Calculated properties

gas-phase reaction Ge(OMe)2 → GeH(OMe) + HCHO
functional: ωB97M(2)//PBE0-D3(BJ)
remark: not checked against measurements
enthalpy of reaction at 298 K: 193.8 kJ mol⁻¹

gas-phase reaction TaCl5 + HF → TaFCl4 + HCl
functional: ωB97M(2)//PBE0-D3(BJ)
enthalpy of reaction at 298 K: -32.0 kJ mol⁻¹

gas-phase reaction Sn(NEt2)4 → Sn(NHEt)(NEt2)3 + C2H4
functional: PBE0-D3(BJ)
remark: not checked against measurements
enthalpy of reaction at 298 K: 84.9 kJ mol⁻¹
ΔrS(298 K, 1 bar): 188 J/(mol K)

gas-phase reaction Fe(dmap)3 + H2O → Fe(OH)(dmap)2 + Hdmap, dmap: 1-dimethylamino-2-propoxo
functional: r2SCAN-D4//PBE0-D3(BJ)
remark: not checked against measurements
enthalpy of reaction at 298 K: 9.9 kJ mol⁻¹

gas-phase abstraction Rh(acac)3 + OH → Rh(CH3C(O)CHC(CH2)O)(acac)2 + H2O, acac: acetylacetonate
functional: PBE0-D3(BJ)//ωB97X-D3(BJ)
remark: the same calculation in ωB97M-V missed its lab check on transition metals' reaction enthalpies
ΔH_rxn at 298 K: -97.4 kJ mol⁻¹

oxo-transfer reaction RuOF4 + CO → RuF4 + CO2 in the gas phase
functional: PBE0-D3(BJ)//ωB97X-D3(BJ)
remark: the same calculation in ωB97M-V missed its lab check on transition metals' reaction enthalpies
ΔH_rxn at 298 K: -251.1 kJ mol⁻¹

vapor-phase ligand metathesis of SiH(CH3)3 with Zn(C2H5)2 giving SiH(CH2CH3)(CH3)2 and Zn(C2H5)(CH3)
functional: r2SCAN-D4//ωB97X-D3(BJ)
remark: not checked against measurements
ΔH_rxn at 298 K: -8.0 kJ mol⁻¹

gas-phase reaction TeEt2 → TeHEt + C2H4
functional: CCSD(T)//PBE0-D3(BJ)
remark: not checked against measurements
enthalpy of reaction at 298 K: 97.1 kJ mol⁻¹